Sn₂ScTlBr₈ [P-1] was studied in r2SCAN+rVV10, where its volume per atom equals 31.2 Å3/atom.

MnMgSc₂ [P4/mmm] was studied in DFT (r2SCAN), where its volume per atom equals 21.4 Å3/atom.

Al₄Pd₅Ta [P4/mmm] was studied in DFT (r2SCAN), where its volume per atom equals 14.6 Å3/atom.

Within DFT (r2SCAN), LiPaZrS4 [Imma] is found to have a volume per atom of 23.3 Å3/atom.

LaYZn2In2 [P-3m1] was studied in DFT (r2SCAN), where its volume per atom equals 24.3 Å3/atom.

Within DFT (r2SCAN), InAu₂Ca [P6₃/mmc] is found to have a volume per atom of 22.2 Å3/atom.

CeHBr₂ [P6₃/mmc] was studied in r2SCAN+rVV10, where its volume per atom equals 24.6 Å3/atom.

Within DFT (r2SCAN), In₈PdNa₂ [P4/mmm] is found to have a volume per atom of 24.1 Å3/atom.

Sn₃NiLa₃Ge₂ [P-62m] was studied in DFT (r2SCAN), where its volume per atom equals 24.8 Å3/atom.

Al₂Rh₄FeMg [P4/mmm] was studied in DFT (r2SCAN), where its volume per atom equals 13.5 Å3/atom.

Te₂O₃F₃ [R-3] was studied in r2SCAN+rVV10, where its volume per atom equals 14.9 Å3/atom.

GaAuPt₂ [P4/mmm] was studied in DFT (r2SCAN), where its volume per atom equals 15.5 Å3/atom.

La3Rh4Ge2 [C2/m] was studied in DFT (r2SCAN), where its volume per atom equals 21.7 Å3/atom.

La2CuIrO6 [P21/m] was studied in r2SCAN+U, where its volume per atom equals 12.5 Å3/atom.

Within r2SCAN+U, MnPO₄ [C2/c] is found to have a volume per atom of 11.0 Å3/atom.

Within DFT (r2SCAN), RbVWO6 [P312] is found to have a volume per atom of 15.6 Å3/atom.